| Crystal | Symmetry | Theory | Result | observed |
|---|---|---|---|---|
| tetragonal CaMnAsH | P4/nmm | DFT (r2SCAN) | CBM effective mass 1.19 m_e | - |
| tetragonal NaGeTe | P4/nmm | DFT (r2SCAN) | enthalpy of formation -0.24 eV per atom | - |
| tetragonal GaGeSbO6 | P42nm | hybrid DFT (HSE06) | volume per atom 10.2 A^3/atom | - |
| orthorhombic Na2BaPb | Pmmn | hybrid DFT (HSE06) | computed band gap Eg 0.00 eV | - |
| NbW | Cmmm | DFT (r2SCAN) | computed band gap Eg 0.00 eV | - |
| rhombohedral RbTaF6 | R-3 | DFT (r2SCAN) | mass per unit volume 4.86 g/cc; energy relative to competing phases -58 meV per atom; cohesive energy of the solid 5.27 eV per atom | - |
| cubic ThAg2Cd | Fm-3m | DFT (r2SCAN) | volume per atom 22.5 A^3/atom | - |
| CsCl-type TlI | Pm-3m | r²SCAN+rVV10 | computed band gap Eg 1.88 eV | TlI (Cmcm): band gap = 2.8 eV |
| BaIn2Al2 | I4/mmm | DFT (r2SCAN) | minimum over directions of the r2SCAN phonon-limited resistivity ρ at room temperature 12.76 micro-ohm cm; ratio of the largest to the smallest principal resistivity calculated with r2SCAN 3.5; ρph(77 K) from Ziman's formula with r2SCAN 2.99 micro-ohm cm; temperature coefficient of resistivity (TCR) due to electron-phonon scattering at room temperature, calculated with r2SCAN 0.357 % per K; τ_Drude(300 K) 17.9 fs; intraband plasma energy at the r2SCAN level 4.04 eV | - |
| tetragonal Hf2CoCuSn2 | P-42c | DFT (r2SCAN) | enthalpy of formation -0.45 eV per atom | - |
| trigonal Li2Ru4RhIr | P3m1 | DFT (r2SCAN) | magnetic moment 0.00 μB/atom | - |
| rhombohedral Mg3Ag12Cd3Al2 | R-3m | DFT (r2SCAN) | enthalpy of formation -0.10 eV per atom | - |